DFT results

crystal	symmetry	case	method	computed bandgap [eV]
Ga2Al3P5	I-4m2	at 3 GPa	HISS	2.5
ScGaAl2N4	Cmmm, No. 65	16 GPa	HSEsol	3.4
Na2AlH5	P4/mmm, No. 123	-	evGW0@PBEsol	4.5
La2RhGe	Amm2	-	HISS	0.0